Within r2SCAN+rVV10 shifted to the HSE06 gap, TcC3O3Cl (space group I-43m) is found to have a direct absorption edge (α = 10 μm⁻¹) of 4.36 eV, an α_direct at λ = 589 nm of 0.00 per μm and an ideal solar cell efficiency for a 0.5 μm thick absorber with direct absorption only of 0.0 %.
Within r2SCAN+rVV10, BaAu3Sb (space group Cmcm) is found to have an imaginary dielectric function ε_2 (interband only) at 3 eV of 9.1 and an imaginary dielectric function ε_2 (interband only) at 5 eV of 6.4.
Within r2SCAN, Ta6MnRu5 (space group Immm) is found to have a Ta 5d partial density of states at the Fermi level per eV per Ta atom of 0.70, a Mn 3d partial density of states at the Fermi level per eV per Mn atom of 0.63 and a Ru 4d partial density of states at the Fermi level per eV per Ru atom of 0.48.
La4SiSb2 (space group I-42d) was studied in r2SCAN+rVV10, where its calculated E_gap with SO coupling equals 0.00 eV.
Within r2SCAN, LiAc2RuO6 (space group P21/c) is found to have an occupation n_6d per Ac atom of 1.0, a normalized first moment of the occupied Ac 6d projected density of states about the VBM of -3.15 eV, an occupation n_5f per Ac atom of 0.4, a normalized first moment of the occupied Ac 5f projected density of states about the VBM of -2.73 eV, an occupation n_4d per Ru atom of 5.5 and a normalized first moment of the occupied Ru 4d projected density of states about the VBM of -4.20 eV.
Cu2HgSnTe4 (space group I-42m) was studied in r2SCAN+rVV10, where its elastic tensor component C11 equals 68.2 GPa, its elastic tensor component C12 equals 43.0 GPa, its elastic tensor component C13 equals 43.9 GPa, its elastic tensor component C33 equals 68.8 GPa, its elastic tensor component C44 equals 28.2 GPa and its elastic tensor component C66 equals 28.0 GPa.
Within r2SCAN+rVV10 shifted to the HSE06 gap, RbSrTmBr6 (space group P-31c) (remark: 4f levels left out) is found to have a direct absorption edge (α = 1 μm⁻¹) of 6.00 eV, a calculated offset of the absorption onset above the band gap of 0.02 eV, a direct absorption edge (α = 10 μm⁻¹) of 6.07 eV, an α_direct at λ = 589 nm of 0.00 per μm and an ideal solar cell efficiency for a 0.5 μm thick absorber with direct absorption only of 0.0 %.
Sc2Ru3Al2 (space group C2/m) was studied in r2SCAN, where its L* equals 78, its a* value equals -1, its CIELAB b* equals 4 and its chroma in the CIE L*a*b* colour space equals 4.
Within r2SCAN+rVV10, α-HfNI is found to have a formation enthalpy of -1.7 eV atom⁻¹.
Within r2SCAN, YTiSb (space group P4/nmm) is found to have an atomic volume of 23 A^3/atom.
TiNbZn4 (space group Pmmm) was studied in r2SCAN, where its magnetic moment per atom equals 0.0 μB per atom.
Within r2SCAN+U, Rb2CuCoF6 (space group Cmmm) is found to have an energy offset ΔE to the next same-spin valence band of 0.01 eV.